| crystal | theory | compound formation energy per lead atom in the random phase approximation [eV] |
|---|---|---|
| L12 LaPb₃ | derived from the RPA on formation and cohesion (on PBEsol's orbitals) | -0.66 |